DFT results

Within r2SCAN, MgLa2Al in P4/mmm is found to have an a-axis length of 3.847 Å and a c of 8.010 Å.

Within r2SCAN, substitutional As on the Sb site (As_Sb) in Pd6ScSb in P4/mmm (1 out of 4) is found to have an a-axis length of 5.610 Å, a c of 4.011 Å, a mean dopant-site bond length (CN = 12) of 2.807 Å and a per-atom volume change ΔV/V0 of -0.813 %.

Within r2SCAN, Fe substituting for Cu in Cu2HgSnTe4 in I-42m (1 in 8) is found to have an a-axis length of 6.279 Å, a c of 12.39 Å, a mean dopant-site bond length (CN = 4) of 2.625 Å and a per-atom volume change ΔV/V0 of 0.801 %.

copper silicofluoride in P-1 was studied in r2SCAN, where its a-axis length equals 4.728 Å, its b-axis length equals 4.881 Å and its c equals 5.023 Å.

Within r2SCAN, substitutional Cd on the In site (Cd_In) (site 3 of 4) in AlIn2PSb2 in P3m1 (1 out of 16) is found to have an a-axis length of 4.366 Å, a c of 21.70 Å, a mean dopant-site bond length (CN = 4) of 2.755 Å and a per-atom volume change ΔV/V0 of -0.470 %.

Substitutional S on the Cl site (S_Cl) (site 2 of 2) in AuRb4ICl2 in P2/m (1 out of 8) was studied in HSE06, where its a-axis length equals 8.560 Å, its b-axis length equals 4.938 Å, its c equals 8.562 Å, its mean dopant-site bond length (CN = 6) equals 3.471 Å and its per-atom volume change ΔV/V0 equals 0.541 %.

Substitutional Ge on the Al site (Ge_Al) in AlRh3 in I4/mmm (1 out of 8) was studied in r2SCAN, where its a-axis length equals 3.844 Å, its c equals 7.408 Å, its mean dopant-site bond length (CN = 12) equals 2.692 Å and its per-atom volume change ΔV/V0 equals 0.130 %.

Substitutional Ge on the Ga site (Ge_Ga) in Ga4NPAs2 in I-42m (1 out of 16) was studied in r2SCAN, where its a-axis length equals 5.355 Å, its c equals 10.52 Å, its average distance from the impurity site to its closest neighbour equals 1.997 Å and its per-atom volume change ΔV/V0 equals 0.559 %.

Ni5SiSe2 in I4/mmm was studied in r²SCAN+D3(BJ), where its a-axis length equals 3.531 Å, its c equals 17.64 Å, its ρ equals 7.241 g/cc, its mean NN distance equals 2.343 Å and its mean interatomic distance between selenium and its 4 nearest neighbouring atoms equals 2.315 Å.

Within r2SCAN, substitutional Zn on the Ga site (Zn_Ga) (4-fold site) in Ga3Pt4Sr2Si in C222 (1 out of 9) (remark: doubtful: a reported test of magnetic order or of stability may not show what is said of it) is found to have an a-axis length of 5.928 Å and a b-axis length of 6.608 Å.

Within r2SCAN, substitutional In on the Ge site (In_Ge) (next to 6 Cu and 3 Sc) in CuScGe in P-62m (with 16.7% indium) is found to have an a-axis length of 6.539 Å, a c of 4.019 Å, a mean dopant-site bond length (CN = 9) of 2.748 Å and a per-atom volume change ΔV/V0 of 2.702 %.

Bi substituting for Se (site 1 of 2) in ε-InSe in P-6m2 (1 in 16) was studied in r²SCAN+D3(BJ), where its a-axis length equals 4.051 Å, its c equals 16.86 Å, its mean dopant-site bond length (CN = 3) equals 2.862 Å and its per-atom volume change ΔV/V0 equals 1.227 %.